Simulation summary

[PBEsol] HfZr₆N₇ (C2/m, no. 12), neutral V(N) center (site 3 of 4), 28-atom host supercell: density of states within about 0.4 eV of the Fermi level = 0.324 states/eV per atom
[r²SCAN+SOC] RbK₂P (110) surface (Fm3̄m, no. 225), t_film = 11.2 Å: surface energy = 0.31 J/m2
[HSEsol] TiIrGe (P6̄m2, no. 187), neutral Cᵢ center, 36-atom host supercell: density of states within about 0.4 eV of the Fermi level = 0.430 states/eV per atom
[HSE12s] Ga₇P₃As₂Sb₂ (Cm, no. 8), neutral V(Ga) center (next to 4 Sb), 42-atom host supercell (remark: doubtful): net spin moment of the cell = 0.500 μB, largest spin moment on one atom = 0.083 μB
[HSE06] NaLiBe₂P₂ (P3̄m1, no. 164), neutral V(Li) center, 54-atom host supercell: theoretical gap between filled and empty levels = 0.000 eV
[r²SCAN+SOC] Ti₂As (Pnma, no. 62), Sn(As) center, 1 in every 8 substituted: substitution energy = 2.35 eV
[PET-MAD-S 1.6 (machine-learned potential)] Hf₅Si₃ (P6₃/mcm, no. 193), Sb(Si) center, 1 in every 12 substituted: substitution energy = 0.77 eV
[BEEF-vdW] MnTe₂S₆ (C2/m, no. 12): largest spin moment on one atom = 2.841 μB
[vdW-DF3-opt2] CaP₄ (010) surface (P2₁/c, no. 14), t_film = 7.7 Å: electron affinity = 3.74 eV
[HSE06] YHOSe (100) surface (P2₁/m, no. 11), t_film = 10.3 Å: theoretical band gap = 3.23 eV
[LDA] Y₅Si₃ (P6₃/mcm, no. 193): density of states within about 0.4 eV of the Fermi level = 0.689 states/eV per atom
[PBEsol] Co₆Cu (C2/m, no. 12): lowest optical phonon at the zone centre (negative if imaginary) = 131.0 cm⁻¹